{"compound": "intermediate that forms as the OH⁻ ion splits the Si–O bond of an aqueous SiF3-OSiF3 cluster used to model SiO2", "system": "3 further explicit waters, etchant at 1 mol/L, associative path; at this point: adduct", "method": "ωB97M-V/SMD//B3LYP-D4", "WBI(Si–O_leaving)": 0.59, "central Si atomic charge (IAO) [e]": 2.01, "q_IAO(leaving O) [e]": -1.03}